## isolated TiO<sub>2</sub>(101) slab of 4 cation layers cleaved from bulk anatase (I41/amd), cell: 2×1, cell area: 39 Å², HF uptake: 4 per face per cell
r²SCAN+rVV10 results
remark: not checked against measurements
σ<sub>surf</sub> along the 7.55 Å cell vector (tension-positive convention): 0.49 N/m
τ<sub>⊥</sub> (surface stress normal to the 7.55 Å cell edge, tension positive): 0.72 N/m
shear surface stress abs(f<sub>12</sub>) (axis 1 along the 7.55 Å lattice vector): 0.06 N/m